We ran r²SCAN on Ti9Fe2Au16 in Imm2 (middle pair) (remark: doubtful: the cells may be in different spin or electronic states, so their differences needn't come from the stated change) and found that its interaction energy of the pair (negative for attraction) is -0.009 eV.
We ran r2SCAN0 on Ir2SbAsTe2 in P2_1, monoclinic (remark: doubtful: it includes the strain energy of another functional's geometry) and found that its energy of mixing from IrAsTe and IrSbTe in the Pca21 structure is 26.94 meV/atom.